RPBE on r2SCAN geometries run on Mo₃Si (trimolybdenum silicide) (Pm-3n), Mn_{Si} center, chemical-potential range limited by precipitation of the pure elements or by vacancies forming spontaneously, without other compounds as competing phases (remark: not checked against measurements) finished: dissolution energy of Mn from bulk Mn (Mo-rich) = 0.18 eV, dissolution energy of Mn from bulk Mn (Si-rich) = 1.40 eV
RPBE on r2SCAN geometries run on RuTi (Pm-3m), Re on Ti's site, rich limits set by the pure elements or spontaneous vacancies, ignoring other compounds (remark: not checked against measurements; may not be converged with the cell's size) finished: dissolution energy of Re from bulk Re (Ru-rich) = 0.86 eV, dissolution energy of Re from bulk Re (Ti-rich) = 2.34 eV
r²SCAN run on K_i in amorphous Ir₄₅Ta₅₅, starting positions at the largest voids, after relaxation, mean over sites (remark: not checked against measurements; a learned potential made the glass) finished: heat of solution relative to bulk K = 5.00 eV, saddle-point solution energy of the lowest-barrier hop vs. bulk K = 7.33 eV
r²SCAN run on Al (aluminum) (Fm-3m), Li_{Al} center (remark: not checked against measurements) finished: dissolution energy of Li, referenced to bulk Li = -0.25 eV
r2SCAN+rVV10 on rescaled r2SCAN geometries run on TaN (P-62m), P trapped at a vacancy of N, P next to 5 Ta and 2 N, including the vacancy's formation, P taken from P2 gas, removed N referred to the pure element (remark: not checked against measurements) finished: dissolution energy neglecting zero-point vibrations = 3.41 eV, solution energy including r2SCAN zero-point energy = 3.48 eV
rev-vdW-DF2 on r2SCAN+rVV10 geometries run on amorphous Y₂O₃ network, one He atom, energetically preferred site in one glass model, centered 2.43 Å from the nearest atom of the unperturbed network, closest approach He–Y at 2.46 Å (remark: not checked against measurements; a learned potential made the glass) finished: insertion energy (from the gas phase, negative when bound) = 0.18 eV
r²SCAN run on an extra Ir atom in amorphous Si4O5N2, charge +3, Fermi level at mid-gap, mean over cells' lowest sites (remark: not checked against measurements; a learned potential made the glass) finished: heat of solution relative to bulk Ir = 9.14 eV, solution energy (atomic Ir reference) = 2.03 eV
RPBE on rescaled r2SCAN geometries run on HfN (Fm-3m), interstitial Cl, most stable site, Cl takes a site of N and pushes that atom out, Cl next to 4 N and 6 Hf, host N displaced off the lattice sites, Cl taken from HCl with release of H2 (remark: not checked against measurements; the small cell strains the interstitial, raising its energy) finished: dissolution energy neglecting zero-point vibrations = 8.33 eV, solution energy including r2SCAN zero-point energy = 8.35 eV
r²SCAN run on Ta2C (P-3m1), La on Ta's site (remark: not checked against measurements) finished: heat of solution of lanthanum (references: bulk La and bulk Ta) = 4.81 eV
r2SCAN+rVV10 on r2SCAN geometries run on Zr_i in amorphous HfO₂, +3 charge state, Fermi level at the middle of the gap, averaged over supercells using the most stable site in each (remark: not checked against measurements; a learned potential made the glass; charge or spin leaves the guest in some cells) finished: heat of solution relative to bulk Zr = -3.19 eV, solution energy (atomic Zr reference) = -9.15 eV
HSE06 on r2SCAN geometries run on Au_i in amorphous HfSiO₄, +2 charge state, Fermi level at the middle of the gap, averaged over supercells using the most stable site in each (remark: not checked against measurements; a learned potential made the glass) finished: solution energy (atomic Au reference) = 0.45 eV
RPBE on r2SCAN geometries run on NiSi (nickel monosilicide) (Pnma), La_{Si} center (remark: not checked against measurements; may not be converged with the cell's size) finished: heat of solution of lanthanum (references: bulk La and bulk Si) = 2.31 eV